Computed values

Calculations on In3P2As [P63mc] with DFT (r2SCAN) yield a hole mass (harmonic mean over directions) of 0.143 m_e.
Calculations on Na2AgAsTe4 [No. 82] with r2SCAN+D3(BJ) (remark: doubtful) yield a hole mass (harmonic mean over directions) of 1.057 m_e.
Calculations on ScPtP [F-43m] with DFT-PBEsol (remark: doubtful: the gap is so narrow that the bands may be inverted) yield a hole mass (harmonic mean over directions) of 0.117 m_e.
Calculations on Al2Te2S [No. 1] with DFT (r2SCAN) (remark: doubtful) yield a hole mass (harmonic mean over directions) of 0.792 m_e.
With r2SCAN-L, we obtain for NaAlSe2 [No. 160] a hole mass (harmonic mean over directions) of 0.608 m_e.
With PBEsol+D3, we obtain for CaOCl [No. 12] (remark: doubtful) a hole mass (harmonic mean over directions) of 2.295 m_e.
With DFT-PBEsol, we obtain for Ca2PtO4 [No. 65] a hole mass (harmonic mean over directions) of 1.655 m_e, a shear modulus (Hill average) of 51.68 GPa, a Young's modulus (Hill average) of 133.1 GPa, a Poisson's ratio (Hill average) of 0.288 and a longitudinal speed of sound in a polycrystal of 5.538 km/s.
With SCAN+rVV10, we obtain for YScIn2N4 [No. 166] a hole mass (harmonic mean over directions) of 0.425 m_e.